DFT results

| Formula | Symmetry | Theory | Remark | Result |
|---|---|---|---|---|
| orthorhombic Lu-Y-Fe-Al compound Lu2YFe3Al3 | Imma | DFT-r2SCAN | the magnetic order is undecided | max. atomic moment 2.59 Bohr magnetons; magnetisation μ0M 0.43 T; abs((N_↑ − N_↓)/(N_↑ + N_↓)) at EF 18 %; E(lowest non-FM order) − E(FM) 3 meV per magnetic atom |
| rhombohedral Cs7Th6ICl30 | R-3 | r2SCAN+rVV10 | - | net spin moment 0.00 μB per atom |